First-principles data

- Al3Ru4B2 [P4/mmm]: r²SCAN rms vibrational amplitude of ruthenium along a single axis at T = 298 K 0.054 Å, rms vibrational amplitude of aluminum along a single axis at T = 298 K 0.067 Å, rms vibrational amplitude of boron along a single axis at T = 298 K 0.070 Å
- HgCs2O2 [I4/mmm]: r2SCAN+rVV10 rms vibrational amplitude of cesium along a single axis at T = 298 K 0.150 Å, rms vibrational amplitude of mercury along a single axis at T = 298 K 0.146 Å, rms vibrational amplitude of oxygen along a single axis at T = 298 K 0.168 Å
- SnCrSbO6 [P4_2nm]: r2SCAN+U rms vibrational amplitude of chromium along a single axis at T = 298 K 0.052 Å, rms vibrational amplitude of tin along a single axis at T = 298 K 0.052 Å, rms vibrational amplitude of antimony along a single axis at T = 298 K 0.049 Å, rms vibrational amplitude of oxygen along a single axis at T = 298 K 0.070 Å
- V3Ga2O8 [C2/c]: r2SCAN+U rms vibrational amplitude of gallium along a single axis at T = 298 K 0.065 Å, rms vibrational amplitude of vanadium along a single axis at T = 298 K 0.065 Å, rms vibrational amplitude of oxygen along a single axis at T = 298 K 0.073 Å
- Zn2GeAs4 [Pnma]: r²SCAN rms vibrational amplitude of zinc along a single axis at T = 298 K 0.113 Å, rms vibrational amplitude of germanium along a single axis at T = 298 K 0.091 Å, rms vibrational amplitude of arsenic along a single axis at T = 298 K 0.093 Å
- W2Se3S [P-6m2]: r2SCAN+rVV10 rms vibrational amplitude of tungsten along a single axis at T = 298 K 0.064 Å, rms vibrational amplitude of selenium along a single axis at T = 298 K 0.071 Å, rms vibrational amplitude of sulfur along a single axis at T = 298 K 0.073 Å
- TbTlS2 [R-3m]: r2SCAN+rVV10 rms vibrational amplitude of thallium along a single axis at T = 298 K 0.148 Å, rms vibrational amplitude of terbium along a single axis at T = 298 K 0.088 Å, rms vibrational amplitude of sulfur along a single axis at T = 298 K 0.094 Å
- MnVF4 [P21/c]: r2SCAN+U rms vibrational amplitude of manganese along a single axis at T = 298 K 0.091 Å, rms vibrational amplitude of vanadium along a single axis at T = 298 K 0.081 Å, rms vibrational amplitude of fluorine along a single axis at T = 298 K 0.115 Å
- MnCsAs [P4/nmm]: r2SCAN+rVV10 rms vibrational amplitude of cesium along a single axis at T = 298 K 0.128 Å, rms vibrational amplitude of manganese along a single axis at T = 298 K 0.104 Å, rms vibrational amplitude of arsenic along a single axis at T = 298 K 0.102 Å
- NiBa2O4 [I4/mmm]: r2SCAN+U rms vibrational amplitude of barium along a single axis at T = 298 K 0.077 Å, rms vibrational amplitude of nickel along a single axis at T = 298 K 0.066 Å, rms vibrational amplitude of oxygen along a single axis at T = 298 K 0.090 Å
- IrPtBaO6 [P312]: r²SCAN rms vibrational amplitude of barium along a single axis at T = 298 K 0.097 Å, rms vibrational amplitude of platinum along a single axis at T = 298 K 0.074 Å, rms vibrational amplitude of iridium along a single axis at T = 298 K 0.075 Å, rms vibrational amplitude of oxygen along a single axis at T = 298 K 0.101 Å
- PtCo2S4 [Fd-3m]: r²SCAN rms vibrational amplitude of cobalt along a single axis at T = 298 K 0.072 Å, rms vibrational amplitude of platinum along a single axis at T = 298 K 0.077 Å, rms vibrational amplitude of sulfur along a single axis at T = 298 K 0.076 Å
- CuMn2InSe4 [I-42m]: r2SCAN+rVV10 rms vibrational amplitude of copper along a single axis at T = 298 K 0.146 Å, rms vibrational amplitude of manganese along a single axis at T = 298 K 0.128 Å, rms vibrational amplitude of indium along a single axis at T = 298 K 0.120 Å, rms vibrational amplitude of selenium along a single axis at T = 298 K 0.117 Å
- Ti3Cr2Ca3O12 [Ia-3d]: r2SCAN+U rms vibrational amplitude of calcium along a single axis at T = 298 K 0.081 Å, rms vibrational amplitude of chromium along a single axis at T = 298 K 0.060 Å, rms vibrational amplitude of titanium along a single axis at T = 298 K 0.062 Å, rms vibrational amplitude of oxygen along a single axis at T = 298 K 0.080 Å
- Ga2S3 [I41md]: r2SCAN+rVV10 rms vibrational amplitude of gallium along a single axis at T = 298 K 0.109 Å, rms vibrational amplitude of sulfur along a single axis at T = 298 K 0.123 Å
- Ga2CrSbO8 [Cmmm]: r2SCAN+U rms vibrational amplitude of gallium along a single axis at T = 298 K 0.063 Å, rms vibrational amplitude of chromium along a single axis at T = 298 K 0.058 Å, rms vibrational amplitude of antimony along a single axis at T = 298 K 0.054 Å, rms vibrational amplitude of oxygen along a single axis at T = 298 K 0.069 Å